According to r2SCAN on HSE06 geometries, Fe on Si's site in β-Si3N4 in P63/m (charge 0, spin 2, about Cs symmetry, nucleus: N with 3 Si at 1.73 to 1.74 Å, 4.45 Å from the atom with the most spin) (remark: the ground state is unsure; in a test radical the isotropic part was over 25% off the all-electron value) has a ¹⁴N isotropic hyperfine coupling constant of -0.36 MHz and an axial part b of the ¹⁴N hyperfine interaction (A∥ = a_iso + 2b) of -0.27 MHz.